First-principles data

monoclinic hafnium oxide, complex formed by a S-on-O substitution and the O vacancy, charge -1, spin 1/2, on the O site with 3 Hf at a mean 2.08 Å and the O site with 3 Hf at a mean 2.08 Å, about C1 symmetry, nucleus: Hf with 6 O at 2.03 to 2.30 Å and 1 S at 3.32 Å, 3.87 Å from the atom with the most spin; r2SCAN on HSE06 geometries (remark: this charge is never the stable one); net unpaired spin inside the atomic Voronoi polyhedron: -0.021 electrons